* La₅Cu₄P₄O₄Cl₂ in I4/mmm, #139: r2SCAN hyperbolic bandwidth 0.54 eV, average interband dielectric loss factor ε″ over the 800–2500 nm band 4.8
* Fr₂PoS₂ in Cmc2₁, #36: r2SCAN+rVV10 zz component of the Po electric-field-gradient tensor in its principal axis system -227 ×10²¹ V/m², polonium electric field gradient (EFG) asymmetry parameter 0.13, zz component of the S electric-field-gradient tensor in its principal axis system 19.1 ×10²¹ V/m², sulfur electric field gradient (EFG) asymmetry parameter 0.09, magnitude of the S quadrupole coupling constant 32.1 MHz, highest ν_NQR(S) 16.1 MHz